First-principles data

formula; case; theory; remark; log10(rate/s⁻¹) per free site from the gas at 1 Torr, 400 °C; log10(rate/s⁻¹) per free site from the gas at 1 Torr, 550 °C; log10(rate/s⁻¹) per free site from the gas at 1 Torr, 700 °C
clean InN(0001)-2×2 with In adatoms; "reaction H2(g) → H* + H* (dissociative adsorption; H goes to the In adatom and H to the In rest atom) at an adatom and the nearest rest atom (bare In and bare In), 1.30 nm² cell"; transition-state theory on RPBE//r2SCAN+rVV10; "r2SCAN+rVV10 missed its lab check on barriers; its electronic state is in doubt; the path was followed in a higher electronic state"; -1.8; -0.8; -0.1